Calculated properties

Task: estimate the r²SCAN+D3(BJ)-ATM result for tetragonal Ca4ZrPd5 (space group P4/mmm).
Answer: formation energy -0.68 eV atom⁻¹

Q: What does vdW-DF give for the (100) surface plane of monoclinic Pt5Ni4 (space group C2/m) (d_slab = 8.0 Å) (remark: doubtful: it includes the strain energy of another functional's geometry)?
A: The surface energy σ is 2.04 J/m^2.

Task: estimate the r2SCAN result for triclinic KRbAl2As2O (space group P-1).
Answer: formation energy -1.33 eV atom⁻¹

Q: What does LDA give for a neutral Na antisite on the Mg site in cubic NaMgIrH6 (space group F-43m) (supercell size: 36 atoms)?
A: The cell spin magnetic moment is 0.999 μ_B and the maximum atom-resolved spin moment is 0.091 μ_B.

Q: What does r2SCAN give for Li on the Pd site (site 1 of 3) in tetragonal Mg2Pd8Zn (space group P4/mmm) (1/32 substitution)?
A: The ΔE_sub is -0.41 eV.

Task: estimate the BLYP result for hcp Au (space group P63/mmc).
Answer: N(E) within ~0.2 eV of EF 0.295 states/eV per atom and average Fermi velocity 12.91 10⁵ m/s

Q: What does r²SCAN+D3(BJ) give for a neutral Mg-on-Al antisite in CaMgAl4 (space group F-43m) (48-atom cell, from the pure elements) (remark: doubtful: it includes the strain energy of another functional's geometry)?
A: The energy of formation is 0.16 eV.

Q: What does r²SCAN+D3(BJ) give for hexagonal Zr4AsN2S (space group P-6m2)?
A: The atomic volume is 15.2 Å³ per atom.

Task: estimate the r2SCAN result for Si on the Ge site in rhombohedral Ca4Ag3Ge (space group R-3m) (1/4 substitution).
Answer: N(E) within ~0.4 eV of EF 0.416 states/eV per atom

Task: estimate the r2SCAN result for trigonal RaCa2As2 (space group P-3m1).
Answer: average electron effective mass 0.58 m_e

Q: What does PBEsol give for the (11-20) surface plane of hexagonal WMo3Ru4 (space group P-6m2) (d_slab = 4.1 Å)?
A: The N(E) within ~0.2 eV of EF is 1.295 states/eV per atom.

Q: What does PBEsol give for Co on the Fe site in tetragonal Ru3FeGa2 (space group P4/mmm) (1/4 substitution) (remark: doubtful)?
A: The unit cell dimension a is 2.949 Å, the cell parameter along the c axis is 8.948 Å, the average of the 8 shortest interatomic distances from the doping site is 2.527 Å and the atomic volume change ΔΩ/Ω0 is -0.357 %.

Task: estimate the HSE06 result for the (100) surface plane of orthorhombic Cd2OSe (space group Cmc21) (d_slab = 7.5 Å).
Answer: calculated energy gap 2.17 eV

Task: estimate the r2SCAN result for tetragonal Co2NiAg (space group I4/mmm) (remark: without LO-TO splitting).
Answer: highest phonon wavenumber at q = 0 (without LO–TO splitting) 265 cm-1

Task: estimate the r2SCAN result for monoclinic AuSn3Sb (space group P21/c).
Answer: smallest interatomic separation 2.714 Å

Q: What does SevenNet-0 (machine-learned potential) give for trigonal Rh2Co3Ni (space group P3m1)?
A: The bulk modulus K is 249 GPa.